First-principles data

An O atom (bonded to 3 In and 1 Zn; 2.61 Å from the defect) at an O vacancy holding one H (charge +1; as H on metal; the missing O was bonded to 2 In, 1 Ga and 1 Zn; nearest metals Ga at 2.0 Å, In at 2.3 Å, Zn at 2.3 Å, In at 2.4 Å and Zn at 3.3 Å) in InGaZnO<sub>4</sub> (amorphous) was studied in HSE06 on r2SCAN geometries (remark: such values missed their lab check; a learned potential made the glass; the sign means little, as η is near 1), where its ¹⁷O quadrupole coupling C_Q (eQV_zz/h) equals 1.82 MHz.